Computed values

When an O atom (bonded to 2 In, 1 Ga and 1 Zn; 2.82 Å from the defect) at interstitial H (charge -1; as a hydroxyl; nearest metals In at 2.6 Å, In at 2.6 Å, Ga at 2.7 Å, Ga at 2.8 Å and In at 2.8 Å) in amorphous InGaZnO4 of low density (5.24 g/cm³) is calculated with LAK on r2SCAN geometries (remark: such values missed their lab check; a learned potential made the glass; metals trap two of the electrons, and in HSE06 such forms are almost never as stable as charge +1), the ¹⁷O quadrupole coupling constant (C_Q) is -1.82 MHz.